Computed values

r²SCAN gives MgAu3 in I4/mmm an energy liberated on incorporation of N$_{2}$ of 0.00 eV per molecule and a relative mass taken up as N$_{2}$ in the first step of 0.0 %.

r²SCAN predicts that neptunium manganese silicide (NpMn$_{2}$Si$_{2}$) in Immm has an energy liberated on incorporation of N$_{2}$ of 3.91 eV per molecule and a relative mass taken up as N$_{2}$ in the first step of 7.2 %.

r²SCAN+rVV10 gives tetragonal NdIn₂Bi in P4/mmm an energy liberated on incorporation of N$_{2}$ of 1.92 eV per molecule.

r²SCAN+rVV10 gives intermetallic CaTl$_{2}$Pb$_{2}$ in Cmmm an energy liberated on incorporation of N$_{2}$ of 1.79 eV per molecule.